Calculated properties

## TiMoS$_{4}$ (P-6m2, No. 187), on the lattice of MoWS4
r2SCAN+D3(BJ) results
mean distance to the nearest neighbour: 2.394 Å
mean distance from the Ti site to its 6 nearest neighbours: 2.389 Å

## FeCoNi$_{2}$ (Pmmm, No. 47)
PBEsol results
remark: not the ground state
density of states within about 0.4 eV of the Fermi level: 1.575 states/eV per atom
largest spin moment on one atom: 2.411 μB

## NbMo$_{3}$S$_{8}$ (Imm2, No. 44), -0.8% uniaxial strain along [100]
PBE+D3(BJ) results
longest distance from Nb to its first shell of neighbours: 2.445 Å
mean transverse strain: 0.137 %

## Mg$_{2}$TiSiO$_{6}$ (R3, No. 146)
PBE results
lattice constant a: 4.962 Å
lattice constant c: 13.71 Å
density: 3.760 g/cm³
mean distance to the nearest neighbour: 1.872 Å
shortest distance from Mg to its first shell of neighbours: 2.041 Å
longest distance from Mg to its first shell of neighbours: 2.195 Å

## TiWCP (P-6m2, No. 187)
optB86b-vdW results
density of states within about 0.2 eV of the Fermi level: 0.412 states/eV per atom

## SrZrN2 (P4/nmm), at 20 GPa
revTPSS results
electron effective mass: 0.26 m_e

## cubic BaMoO$_{3}$
WC results
density of states within about 0.2 eV of the Fermi level: 0.368 states/eV per atom

## orthorhombic perovskite ScAlO$_{3}$, -1.5% biaxial strain in the (010) plane
LDA results
calculated smallest direct gap: 4.847 eV